DFT results

We ran r²SCAN+U on NiMn2TiO6 (space group R-3) and found that its volume is 10.2 A^3/atom.

We ran HSE06 on Ho21Ga40Sb2 (space group P-1) and found that its density is 8.21 g/cc and its formation energy with respect to competing phases is 35 meV/atom.

We ran r2SCAN on Mn3Al (space group Fm-3m) and found that its shear modulus is 43 GPa and its E is 112 GPa.

When Sb_{Te} in LiMg3InTeSe4 (space group P1) is calculated with the study of a defect (r²SCAN+rVV10, against HSE06's band edges), the ΔE_f of the defect at midgap under optimal growth conditions for its formation is 1.64 eV.

When Vac_{V}^{0} in CaVO2 (space group I41/amd) is calculated with r²SCAN+U, the vacancy-induced Δμ_tot is 5 Bohr magnetons.

We ran r²SCAN+U on Li2NiO3 (space group C2/c) and found that its magnetic moment per atom is 0.00 μB per atom.

We ran r2SCAN on the (31-1) surface of Ti2Si2O7 (space group C2/m) and found that its surface formation energy is 1.27 J/m2.

We ran r²SCAN+rVV10 on SrAl2Te4 (space group Fddd) and found that its B_0 is 30 GPa.

When CdInF3 (space group Pnma) is calculated with HSE06, the magnetic moment per atom is 0.00 μB per atom.

We ran r2SCAN on Sc3Cu2Ga (space group F-43m) and found that its computed VBM–CBM gap is 0.00 eV.

We ran r2SCAN on CsRh3PtGe3 (space group Cmmm) and found that its shear modulus is 33 GPa and its E is 83 GPa.

We ran the study of adsorption in BEEF-vdW (on RPBE's structures) on a (010)-oriented surface of Mg2Pd7CdB2 (space group Cmmm) (slab: large) and found that its BEEF-vdW ensemble uncertainty in the H adsorption energy is 0.06 eV, its BEEF-vdW uncertainty in the adsorption energy of CO is 0.15 eV and its BEEF-vdW ensemble uncertainty in the adsorption energy difference between H and CO is 0.12 eV.